Calculated properties

According to r2SCAN, tetragonal NiCu$_{3}$ (space group P4/mmm) has a density of states within about 0.4 eV of the Fermi level of 0.702 states/eV per atom.